First-principles data

With r2SCAN, we obtain for the intermetallic CoCu$_2$Al(11-20) surface (space group R3m, no. 160) (slab thickness = 5.2 Å) a net magnetization of 0.39 μ_B/atom.
With HSE06, we obtain for a (001) thin film of intermetallic V$_2$W$_5$ (~14 Å thick ({310} of the parent cubic lattice), outermost W replaced by Mo) a calculated electronic band gap of 0.00 eV.
With LDA, we obtain for a Cu dopant on an Ag site (Cu$_{Ag}$) in AgAsO$_3$ (space group R-3, no. 148) (on 1 of 8 sublattice sites) a calculated largest energy gap near the Fermi level of 0.401 eV and a calculated gap between the highest occupied and lowest unoccupied levels of 0.000 eV.
With AK13, we obtain for sodium lithium telluride (NaLiTe) (space group P-62m, no. 189) a one-third of the trace of the high-frequency dielectric tensor of 4.075 and a static refractive index n(0) averaged over directions of 2.019.
Calculations on the intermetallic Sr$_6$Pt$_2$Au(10-10) surface (space group P-31m, no. 162) (slab thickness = 12.9 Å) with HSE06 yield a work function Φ of 2.69 eV.
With r²SCAN+rVV10, we obtain for BaSrCrO4 (space group P21/m) a highest spin moment of any atom of 1.545 μ_B.
Calculations on Al substituting for Zn in B2 YZn (space group Pm-3m) (1 in 16) with PBEsol yield an electronic DOS in a window of about ±0.4 eV centered on the Fermi energy of 0.890 states/eV per atom.
Calculations on a Ge dopant on a Ga site (Ge$_{Ga}$) (site 2 of 2) in indium gallium antimonide (In$_2$Ga$_3$Sb$_5$) (space group F222, no. 22) (on 1 of 9 sublattice sites) with PBEsol yield a ΔE$_{sub}$ of 0.94 eV.